Calculated properties

[r²SCAN] Bi4FrF13 (space group I-4, tetragonal): electron effective mass = 2.00 electron masses
[r2SCAN+rVV10] C11H11N5O7 (space group P-1): electrons per atom (filled shells, C 2p) = 2.6, band centre from the valence band top (filled shells, C 2p) = -5.35 eV, electrons per atom (filled shells, H 1s) = 0.6, band centre from the valence band top (filled shells, H 1s) = -5.92 eV, electrons per atom (filled shells, O 2p) = 4.4, band centre from the valence band top (filled shells, O 2p) = -3.55 eV
[r²SCAN] Mg3Pt2Ga (space group Ibam): interband ε2 (0.5 eV) = 79, interband ε2 (0.75 eV) = 60, interband ε2 (1 eV) = 42, interband ε2 (1.25 eV) = 32, interband ε2 (1.5 eV) = 24, interband ε2 (2 eV) = 15
[r2SCAN+U] Cd5V3O25P6 (space group C2/c, monoclinic): electron density of states mass = 14 m_e, effective density of conduction states at 300 K = 1.3e+21 per cm³, distance to the next conduction band of its spin = 0.00 eV, distance to the conduction bottom of the other spin = 0.18 eV, hole mass = 28 m_e, hole density of states mass = 11 m_e
[r²SCAN] In8CoCe2 (space group P4/mmm, tetragonal): width of hyperbolic range = 0.00 eV, mean interband ε2 from 800 to 2500 nm = 46
[r²SCAN] Au2PtPd2Mn2 (space group C2/m, monoclinic): field gradient Vzz (Mn) = -1.37 ×10²¹ V/m², field gradient's asymmetry (Mn) = 0.58, quadrupole coupling size (Mn) = 10.9 MHz, highest NQR line (Mn) = 3.09 MHz, field gradient Vzz (Pd) = 3.38 ×10²¹ V/m², field gradient's asymmetry (Pd) = 0.04
[r²SCAN] Y3Ni4Ga4 (space group Immm): electrons per atom (filled shells, Ga 4p) = 2.5, band centre from the Fermi level (filled shells, Ga 4p) = -2.60 eV
[r²SCAN] Ag2Ca5Ge (space group I4/mcm, tetragonal): unscreened plasma energy of free electrons = 1.97 eV, lowest plasmon = 10.55 eV, plasmonic quality −ε1/ε2 at 633 nm = 0.47, sunlight absorbed by an opaque piece = 41 %, daylight through a 10 nm film = 39 %, width of hyperbolic range = 0.00 eV
[r2SCAN+rVV10] Ga2TlNaTe4 (space group I422, tetragonal): electron effective mass = 0.24 electron masses
[r²SCAN] ThCo2Si2 (space group I4/mmm): shear modulus = 92.2 GPa, Young's modulus = 231 GPa, Poisson ratio = 0.25, density = 8.62 g/cm³, hydrostatic bulk modulus = 157 GPa, universal anisotropy index = 0.13
[r²SCAN] CuTa5 (space group Cmmm, orthorhombic): calculated band gap with spin-orbit coupling = 0.00 eV
[r²SCAN] BaAu2In2 (space group I4/mmm): states at the Fermi level per eV per atom of its element (Ba 5d) = 0.72, states at the Fermi level per eV per atom of its element (Au 5d) = 0.13, states at the Fermi level per eV per atom of its element (In 5s) = 0.058, states at the Fermi level per eV per atom of its element (In 5p) = 0.75